Computed values

With DFT-PBEsol, we obtain for La2HfZrPt2 [C2/c] a density of states within about 0.4 eV of the Fermi level of 0.873 states/eV per atom.

With DFT-PBEsol, we obtain for the (100) face of monoclinic Ti2Mo3 [C2/m] (6.3 Å film) a theoretical band gap of 0.00 eV.

Calculations on a neutral Ru vacancy (next to 2 Co, 2 Nb, 4 Ru and 6 Ti) in Ti3NbRu3Co [Amm2] (32-atom cell, from the pure elements) with DFT-r2SCAN yield a defect formation energy of 2.63 eV.

Calculations on a (10-10) film of Rh2In2Sn (about 8 Å thick (on the ordered crystal's own axes), with Al for the outermost In) with DFT-HSE06 (remark: doubtful) yield a work function of 4.52 eV.

Calculations on the (010) surface of Cs2BaCd2O4 [C2/m] (4.0 Å film) with SevenNet-l3i5 (machine-learned potential) yield a surface energy of 0.26 J/m².

Calculations on Si substituting for Se (3-fold site) in Bi2Se3O10 [C2/c] (1 in 6) with SCAN+rVV10 (remark: doubtful: it includes the strain energy of another functional's geometry) yield a substitution energy of -4.91 eV.

With DFT-r2SCAN, we obtain for a (11-20) film of SrBiO3 (about 12 Å thick (on the ordered crystal's own axes), with S for the outermost O) an ionization potential of 6.57 eV.

Calculations on Cu replacing Zn (Cu_Zn) in LiNbO3-type ZnTiO3 (1 in 8) with DFT-HSE06 (remark: doubtful) yield a theoretical widest gap near the Fermi level of 3.401 eV. Measurements on undoped ZnTiO3 (R-3) find a band gap of 3.06 eV.

Calculations on a 2D form of rhombohedral Sc2CF2 [R-3m] (2 layers) with vdW-DF2 yield an electron affinity of 4.22 eV.

With vdW-DF2, we obtain for tetragonal Mg4YPt5 [P4/mmm] a density of states within about 0.4 eV of the Fermi level of 0.312 states/eV per atom.

With DFT-PBEsol, we obtain for Si replacing Ga (Si_Ga) (site 1 of 2) in monoclinic Cs3GaP2 [P21/c] (1 in 8) a net spin moment of the cell of 1 μB and a largest spin moment on one atom of 0.119 μB.

With r²SCAN+rVV10, we obtain for CdBr2 [R-3m] (remark: doubtful) a hole mass (harmonic mean over directions) of 1.219 m_e.

With DFT-HSE06, we obtain for neutral interstitial O (O_i) in tetragonal Sr2MgAu4Ge3 [P-4m2] (30-atom cell, from the pure elements) (remark: doubtful: it includes the strain energy of another functional's geometry) a defect formation energy of -2.48 eV.

With DFT-PBEsol, we obtain for Ni substituting for Al (4-fold site) in theta-Al2O3 [C2/m] (1 in 16) a net spin moment of the cell of 3 μB and a largest spin moment on one atom of 1.787 μB.

With DFT-r2SCAN, we obtain for a neutral Pt vacancy (V_Pt) (site 1 of 3) in tetragonal Mg2Pt4AlSi3 [P-4m2] (40-atom cell, from the pure elements) a defect formation energy of 1.80 eV.

Calculations on Br substituting for F in LiSrCuF6 [P312] (1 in 18) with LDA+U yield a net spin moment of the cell of 6 μB and a largest spin moment on one atom of 1.104 μB.

Calculations on Br replacing O (Br_O) (2-fold site) in InVO4-V (1 in 16) with MS-PBEl yield a theoretical gap between filled and empty levels of 0.875 eV.

With DFT-r2SCAN, we obtain for neutral interstitial H (H_i) in rhombohedral RbTlC2O6 [R-3] (30-atom cell) a theoretical widest gap near the Fermi level of 2.007 eV and a theoretical gap between filled and empty levels of 0.356 eV.

Calculations on the (110) surface of C49 TiSi2 [Cmcm] (17.0 Å film) with DFT (LDA) (remark: doubtful: it includes the strain energy of another functional's geometry) yield a surface energy of 2.28 J/m².

Calculations on Zn replacing Ga (Zn_Ga) (next to 1 N) in trigonal Ga2Al6N7P [P3m1] (12.5% Zn) with DFT-PBEsol yield a density of states within about 0.4 eV of the Fermi level of 0.058 states/eV per atom.

With DFT-HSE06, we obtain for neutral interstitial H (H_i) in trigonal K3BiAs6Se12 [P-3] (44-atom cell, from the pure elements) (remark: doubtful: it includes the strain energy of another functional's geometry) a defect formation energy of 1.58 eV.

With vdW-DF2, we obtain for a neutral S vacancy (Vac_S) (site 3 of 6) in trigonal Mo3VS6Se2 [P3m1] (36-atom cell) a density of states within about 0.4 eV of the Fermi level of 0.232 states/eV per atom, a spin polarisation near the Fermi level of -22.84 %, a net spin moment of the cell of 2.382 μB and a largest spin moment on one atom of 0.756 μB.

Calculations on Nb replacing vanadium (Nb_V) in cubic HfVF6 [Fm-3m] (1 in 4) with SOGGA yield a largest spin moment on one atom of 2.639 μB.

Calculations on trigonal CaY3Pt8 [P3m1] with r²SCAN+rVV10 yield a density of states within about 0.4 eV of the Fermi level of 0.580 states/eV per atom.

With DFT-r2SCAN, we obtain for Cu substituting for Si in YSi2 [P6/mmm] (1 in 16) a density of states within about 0.4 eV of the Fermi level of 0.447 states/eV per atom.

With DFT (LDA), we obtain for the (110) surface of FeSi2 [P4/mmm] (5.7 Å film) (remark: doubtful: it includes the strain energy of another functional's geometry) a surface energy of 2.22 J/m².

With DFT-r2SCAN, we obtain for Be at a substitutional site (Be_B) (6-fold site) in α-B (1 in 48) a net spin moment of the cell of 1 μB and a largest spin moment on one atom of 0.252 μB.

With GAM, we obtain for SrPd2Al [P63/mmc] (remark: doubtful: it includes the strain energy of another functional's geometry) an energy of formation of -0.35 eV per atom.

With vdW-DF3-opt2, we obtain for monoclinic CsGaSe2 [C2/c] a mean electron mass of 0.26 electron masses.

Calculations on Ta5NbS8 [Pm] with rMS-RPBEl (remark: doubtful: it includes the strain energy of another functional's geometry) yield an energy of formation of -0.92 eV per atom.

Calculations on a sheet of In2Po5 [C2/m] (2 layers) with TASK yield an electron affinity of 3.39 eV.

Calculations on WS2 [Pmn21] with MS-PBEl (remark: doubtful: it includes the strain energy of another functional's geometry) yield an energy of formation of -0.51 eV per atom. When WS2 (P63/mmc) is measured, the formation enthalpy is -62 kcal/mol (298 K).